Crystal	Space group	Theory	Result
NO₂H₄F₅	#82	r2SCAN+rVV10, harmonic	minimum optical phonon frequency at q = 0 (r2SCAN, imaginary given as negative) 70 cm^-1; maximum Γ-point phonon frequency ω_max (r²SCAN, no non-analytic term correction) 3429 cm^-1; lowest r2SCAN vibrational frequency among modes that double the unit cell (negative for an imaginary mode) 37 cm^-1; highest lattice vibrational frequency from the r2SCAN meta-GGA 3455 cm^-1; mean phonon wavenumber at the r²SCAN level 777 cm^-1; upper bound over lower bound of the lowest forbidden phonon frequency range (DFT-r2SCAN, 1 if there is none) 1.05
AuSCl	P21/c	r2SCAN+D4	ρ_calc 6.01 g/cc
ThRe2Ge2	I4/mmm	r2SCAN	net magnetization 0.00 Bohr magnetons per atom
Pd₂Te	#129	r2SCAN	atomic volume 18.6 Å³/atom